{"formula": "amorphous Si3N4 surface with 4.3 NH2 nm⁻² and 4.3 NH nm⁻²", "case": "reaction Ru(chd)(CO)3 → Ru(chd)(CO)2* + CO (Ru(chd)(CO)3 = tricarbonyl(1,3-cyclohexadiene)ruthenium) at a full inhibitor layer of acetylacetone (enol) (bound by Hacac + NH2* → C5H7O2* + NH3; 3.4 per nm²), less one molecule per cell,, 1.16 nm² cell, gas at 10 Pa", "xc": "transition-state theory on HSE06-D3(BJ)//r2SCAN+rVV10", "remark": "not checked against measurements; a lower path may exist; from a constrained structure, not a true saddle; its edge-sharing tetrahedra may be unusually reactive; one patch of a glass that a learned potential made; the slab has a lower form; with estimated vibrations", "log10 of the site-normalised net rate (s⁻¹) at 150 °C, parallel reactions not considered": -22.5, "log10 of the site-normalised net rate (s⁻¹) at 250 °C, parallel reactions not considered": -18.4, "log10 of the site-normalised net rate (s⁻¹) at 350 °C, parallel reactions not considered": -15.5}
{"formula": "amorphous SiO2 with 4.1 OH per nm², carrying the product of O-H* + Ru(EtCp)(dmpd) → O-Ru(EtCp)* + Hdmpd", "case": "reaction Ru(EtCp)* + H2 → RuH(EtCp)* + H* (with that H on an atom that held the fragment), 1.45 nm² cell, gas at 10 Pa", "xc": "transition-state theory on HSE06-D3(BJ)//r2SCAN+rVV10", "remark": "not checked against measurements; one patch of a glass that a learned potential made; the precursor's own reaction is doubtful; the product can fall back, so it assumes a further step that takes 1 s; the product is barely a minimum; the reference surface isn't in its lowest form; the reference surface relaxed to a lower form; the slab has a lower form", "log10 of the site-normalised net rate (s⁻¹) at 150 °C, parallel reactions not considered": -16.2, "log10 of the site-normalised net rate (s⁻¹) at 250 °C, parallel reactions not considered": -15.2, "log10 of the site-normalised net rate (s⁻¹) at 350 °C, parallel reactions not considered": -14.4, "log10 of the site-normalised net rate (s⁻¹) at 450 °C, parallel reactions not considered": -13.9}
{"formula": "OH-covered m-HfO2(-111) (terminal hydroxyls: 2.3 nm⁻², bridging hydroxyls: 2.3 nm⁻²)", "case": "reaction MoO2Cl2 → MoO2Cl* + Cl*, 1.31 nm² cell, gas at 10 Pa", "xc": "transition-state theory on r2SCAN+rVV10", "remark": "this method missed its lab check on sticking probabilities; no saddle was found; other bonds change too; the product can fall back, so it assumes a further step that takes 1 s", "log10 of the site-normalised net rate (s⁻¹) at 150 °C, parallel reactions not considered": 0.0, "log10 of the site-normalised net rate (s⁻¹) at 250 °C, parallel reactions not considered": 0.2, "log10 of the site-normalised net rate (s⁻¹) at 350 °C, parallel reactions not considered": 0.4, "log10 of the site-normalised net rate (s⁻¹) at 450 °C, parallel reactions not considered": 0.5}
{"formula": "Ru(0001) (clean surface)", "case": "reaction EtOH → C2H5O* + H* (by C-H scission; EtOH = ethanol), 1.01 nm² cell, gas at 10 Pa", "xc": "transition-state theory on r2SCAN+rVV10", "remark": "this method missed its lab check on sticking probabilities; assumes that the H is carried off", "log10 of the site-normalised net rate (s⁻¹) at 150 °C, parallel reactions not considered": 4.6, "log10 of the site-normalised net rate (s⁻¹) at 250 °C, parallel reactions not considered": 4.4, "log10 of the site-normalised net rate (s⁻¹) at 350 °C, parallel reactions not considered": 4.0, "log10 of the site-normalised net rate (s⁻¹) at 450 °C, parallel reactions not considered": 3.5}
{"formula": "clean TiN(100) surface", "case": "reaction Ru(EtCp)2 → C14H17Ru* + H* (by C-H scission, on the surface's metal atoms; Ru(EtCp)2 = bis(ethylcyclopentadienyl)ruthenium) at a full inhibitor layer of 1,3-dimethylimidazol-2-ylidene (bound by IMe → C5H7N2* + ½ H2; 3.4 per nm²), 1.78 nm² cell, gas at 10 Pa", "xc": "transition-state theory on optB88-vdW//r2SCAN+rVV10", "remark": "not checked against measurements; assumes that the H is carried off; its electronic state is in doubt; other bonds change too; with estimated vibrations", "log10 of the site-normalised net rate (s⁻¹) at 150 °C, parallel reactions not considered": -13.3, "log10 of the site-normalised net rate (s⁻¹) at 250 °C, parallel reactions not considered": -11.0, "log10 of the site-normalised net rate (s⁻¹) at 350 °C, parallel reactions not considered": -9.3}
{"formula": "a-TiO2 with an OH site density of 4.1 sites/nm²", "case": "reaction O-H* + HfCpCl3 → O-Hf(C5H5)Cl2* + HCl (HfCpCl3 = trichloro(cyclopentadienyl)hafnium), 1.46 nm² cell, gas at 10 Pa", "xc": "transition-state theory on HSE06-D3(BJ)//r2SCAN+rVV10", "remark": "r2SCAN+rVV10 missed its lab check on sticking probabilities; one patch of a glass that a learned potential made; with estimated vibrations", "log10 of the site-normalised net rate (s⁻¹) at 150 °C, parallel reactions not considered": 4.1, "log10 of the site-normalised net rate (s⁻¹) at 250 °C, parallel reactions not considered": 4.1, "log10 of the site-normalised net rate (s⁻¹) at 350 °C, parallel reactions not considered": 4.1, "log10 of the site-normalised net rate (s⁻¹) at 450 °C, parallel reactions not considered": 4.0}
{"formula": "Cu2O(100) with 5.6 bridging OH per nm² (a model of copper's native oxide)", "case": "reaction [C6H6N]* + HfCl4 → Cl* + [C6H6N]HfCl3 at a full inhibitor layer of aniline (bound by aniline + OH* → C6H6N* + H2O; 4.2 per nm²), 1.43 nm² cell, gas at 10 Pa", "xc": "transition-state theory on optB88-vdW//r2SCAN+rVV10", "remark": "not checked against measurements; from a constrained structure, not a true saddle; in the adsorbed product the ligand only bridges to the surface; with estimated vibrations", "log10 of the site-normalised net rate (s⁻¹) at 150 °C, parallel reactions not considered": -13.7, "log10 of the site-normalised net rate (s⁻¹) at 250 °C, parallel reactions not considered": -11.1, "log10 of the site-normalised net rate (s⁻¹) at 350 °C, parallel reactions not considered": -9.3}
{"formula": "a-Al2O3 with an OH site density of 7.2 sites/nm²", "case": "reaction OH* + EtSH → SEt* + H2O (EtSH = ethanethiol), 1.11 nm² cell, gas at 10 Pa", "xc": "transition-state theory on r2SCAN+rVV10", "remark": "this method missed its lab check on sticking probabilities; an unconfirmed saddle; one patch of a glass that a learned potential made; other bonds change too; the slab has a lower form; with estimated vibrations", "log10 of the site-normalised net rate (s⁻¹) at 150 °C, parallel reactions not considered": -9.1, "log10 of the site-normalised net rate (s⁻¹) at 250 °C, parallel reactions not considered": -6.7, "log10 of the site-normalised net rate (s⁻¹) at 350 °C, parallel reactions not considered": -5.1, "log10 of the site-normalised net rate (s⁻¹) at 450 °C, parallel reactions not considered": -4.0}
{"formula": "Cu(111) (clean surface)", "case": "reaction HBpin → B(pin)* + H* (HBpin = pinacolborane), 0.88 nm² cell, gas at 10 Pa", "xc": "transition-state theory on r2SCAN+rVV10", "remark": "this method missed its lab check on sticking probabilities; assumes that the H is carried off", "log10 of the site-normalised net rate (s⁻¹) at 150 °C, parallel reactions not considered": 4.3, "log10 of the site-normalised net rate (s⁻¹) at 250 °C, parallel reactions not considered": 4.1, "log10 of the site-normalised net rate (s⁻¹) at 350 °C, parallel reactions not considered": 3.8, "log10 of the site-normalised net rate (s⁻¹) at 450 °C, parallel reactions not considered": 3.5}
{"formula": "bare W(110)", "case": "reaction Hf(OtBu)4 → Hf(OtBu)3* + OtBu* (Hf(OtBu)4 = tetrakis(tert-butoxo)hafnium) at a full inhibitor layer of ethanol (bound by EtOH → C2H5O* + ½ H2; 6.7 per nm²), less one molecule per cell,, 1.48 nm² cell, gas at 10 Pa", "xc": "transition-state theory on optB88-vdW//r2SCAN+rVV10", "remark": "not checked against measurements; a higher saddle may lie on the way; a product has no bond to the surface, and might desorb; an inhibitor lifts off the surface, over an unknown barrier; from a constrained structure, not a true saddle; includes a rearrangement of the surface; the inhibitors move aside, over an unknown barrier; the product can fall back, so it assumes a further step that takes 1 s; the reference layer relaxed to a lower form; with estimated vibrations", "log10 of the site-normalised net rate (s⁻¹) at 150 °C, parallel reactions not considered": -26.3, "log10 of the site-normalised net rate (s⁻¹) at 250 °C, parallel reactions not considered": -25.5, "log10 of the site-normalised net rate (s⁻¹) at 350 °C, parallel reactions not considered": -24.8}
{"formula": "Mo(110) (clean surface)", "case": "reaction Ru(tmm)(CO)3 → C7H5O3Ru* + H* (by C-H scission; Ru(tmm)(CO)3 = tricarbonyl(trimethylenemethane)ruthenium) at a full inhibitor layer of trimethoxy(propyl)silane (bound by Si(nPr)(OMe)3 → SiC5H13O2* + CH2O* + ½ H2; 2.0 per nm²), 1.54 nm² cell, gas at 10 Pa", "xc": "transition-state theory on rev-vdW-DF2//r2SCAN+rVV10", "remark": "not checked against measurements; an unconfirmed saddle; assumes that the H is carried off; with estimated vibrations", "log10 of the site-normalised net rate (s⁻¹) at 150 °C, parallel reactions not considered": -5.0, "log10 of the site-normalised net rate (s⁻¹) at 250 °C, parallel reactions not considered": -4.6, "log10 of the site-normalised net rate (s⁻¹) at 350 °C, parallel reactions not considered": -4.3}